At the r2SCAN+D3(BJ) level, AgAu₃InLa (R3m) (remark: doubtful: it includes the strain energy of another functional's geometry) shows an excess enthalpy over a mechanical mixture of F4̄3m LaAg₄In and F4̄3m LaAu₄In of -25.11 meV per atom.